Calculated properties

Formula  Symmetry  System  Functional  Remark  Maximum local spin moment [μ_B]
rhombohedral Ge6Si6SeN15  R3  -  DFT-PBEsol  doubtful  0.031
Sn2RhVTe6 (tin rhodium vanadium telluride)  -  sheet  DFT-HSE06  -  2.009